Simulation summary

* clean Si(111)-2×2 with adatoms, band of the Si-C stretch of CH3 bonded to Si (mixed with the wag of SiH2 bonded to C and Si; one mode per cell) at the reacting site after the step SiH3CH3(g) → SiH2CH3* + H* (at an adatom and the nearest rest atom (bare Si and bare Si)), cell area 1.5 nm²: r2SCAN+rVV10 (remark: not checked against measurements; this method's intensities are noisy on Si and Ge, and weak ones by twofold or more; the product may have lower forms) infrared intensity (per cell, field normal to the surface) 11 km/mol
* low-cristobalite SiO2(101) (NH2 coverage: 4.9 nm⁻²), band of the C-H stretch of CH3 bonded to N (the lower in wavenumber of 2 such; one mode per cell) at the reacting site after the step N-H* + Hf(NEtMe)4 → N-Hf(NEtMe)3* + HNEtMe, cell area 1.6 nm²: PBEsol (remark: not checked against measurements; one of several forms of this termination; the product may have lower forms; rough, from few k-points) infrared intensity (per cell, summed over both in-plane directions) 18 km/mol